Simulation summary

When unstrained MgTe (β, wurtzite, P63mc) is measured, the band gap is 3.49 eV (direct). At the DD-PBE0 level, wurtzite MgTe (-3% axial strain along [112̄0] at fixed cross-section) shows a computed lowest direct band-gap energy E_dir of 3.705 eV. According to PBEsol+D3(BJ), the cesium rubidium sodium arsenide CsRb₂Na₃As₂ in R3̄m has a computed lowest direct band-gap energy E_dir of 0.383 eV.